DFT results

Crystal; Symmetry; System; Functional; Remark; Result
bare W(110) surface versus an amorphous Si3N4 surface with 4.3 NH2 per nm² and 4.3 NH per nm²; -; "initial uptake of HfI4 after the inhibitor acetic acid (100 Pa; a full layer wherever it stays), at 10 Pa precursor"; transition-state theory on r2SCAN+rVV10 (no better than guessing on published processes); "this method missed its lab check on sticking probabilities; first steps on ideal surfaces, not a film's selectivity; one patch of a glass that a learned potential made; the limits are for a further step that takes 1 s or no time; the slab has a lower form; this approach missed its lab check on selectivity; uptake on Si3N4 may be too low; uptake on W(110) may be too low"; "lower limit of log10 r_uptake(W(110)) − log10 r_uptake(Si3N4) at 150 °C -49.3; upper bound of log_10(r_W(110)/r_Si3N4), r = uptake rate, at 150 °C -39.4"
4H-SiC; P63mc; Ta on Si's site, on the quasi-cubic site of Si, net spin 1 μB at charge 0 and 2 μB at charge -1; DD-r2SCAN; such barriers missed their lab check, and real ones can be far lower; "classical activation energy for electron capture at charge 0, from the CC diagram 0.01 eV; non-radiative electron-capture barrier by Marcus theory, starting from charge state 0 0.01 eV"
wurtzite BeO; #186; P at an interstitial site; r2SCAN with HSE06 band edges; "a lower state may be missing; the host's gap may be too narrow"; "(+/0) defect level above the top of the valence band 4.28 eV; donor ionization energy (+/0) 5.29 eV; acceptor ionization energy (0/−) 5.79 eV; (0/−) defect level below the bottom of the conduction band 3.77 eV"
monoclinic HfO2; -; Cu at an interstitial site, total magnetic moment 1 μB for q = +2 and 0 μB for q = +1; HISS; such values missed their lab check; "vertical emission energy for radiative electron capture at charge state +2 2.01 eV; optical ionization energy (vertical) for electron detrapping from charge +1 5.64 eV"